At the r2SCAN level, B interstitial migration in GaAs (q = -1) shows a migration barrier (in all three dimensions) of 0.90 eV.
At the HSE06 level, Au migration by the interstitial mechanism in SiC (F-43m) (3C, charge +1) shows a migration barrier (in all three dimensions) of 1.85 eV.
According to RPA+ on HSE06's orbitals, H interstitial migration in HfO2 (monoclinic, q = +1) (remark: this method missed its lab check) has a migration barrier (within the (1 0 0) plane) of 0.57 eV.
According to r2SCAN, Ta migration by the interstitial mechanism in GaP (zinc-blende, charge +2, unpaired electrons: 3) (remark: If the spin changes on the way, to 1 unpaired electrons, the barrier in r2SCAN could be as low as 1.89 eV; If the spin changes on the way, to 1 unpaired electrons, the barrier in HSE06 could be as low as 2.06 eV) has a migration barrier (in all three dimensions) of 2.10 eV.
At the RPA+ on r2SCAN's orbitals level, Ta interstitial migration in BN (zinc-blende, q = +2, unpaired electrons: 1) (remark: this method missed its lab check) shows a migration barrier (in all three dimensions) of 2.35 eV.
According to HSE06, Na interstitial migration in ZnO (q = +1) has a migration barrier (within the (0 0 1) plane) of 0.97 eV.
At the RPA+ on HSE06's orbitals level, Sb migration by the interstitial mechanism in ZnTe (zinc-blende, charge +1) (remark: this method missed its lab check) shows a migration barrier (in all three dimensions) of 0.72 eV.
According to HSE06, Cu interstitial migration in ordered Si0.5Ge0.5 (ordered zinc-blende, q = 0, unpaired electrons: 1) (remark: At the lowest form or the saddle a carrier is only weakly bound, and spreads over much of the supercell; The lowest form's or the saddle's largest moves, in the smaller cell and then in HSE06, add up to over 0.8 Å, so HSE06's value is less sure) has a migration barrier (in all three dimensions) of 0.38 eV.